{"formula": "Ga adatom on free-standing 1H-MoS2 monolayer with a θ = 21.8° 5-7 tilt GB featuring S-S bonds", "xc": "r²SCAN+rVV10", "remark": "this method missed its lab check", "depth of the deepest binding site below the free-atom energy (positive if bound) [eV]": 2.56, "relative energy of the permeation transition state (reference: isolated atom) [eV]": -1.34, "relative energy of the deepest site (zero: Ga atom in its bulk) [eV]": 0.47, "ΔETS for passing through the sheet (ref. bulk Ga) [eV]": 1.69, "most favourable site energy, adatom on the perfect sheet taken as zero [eV]": -1.14, "energy at the through-sheet saddle point with respect to an adatom on the defect-free sheet [eV]": 0.07}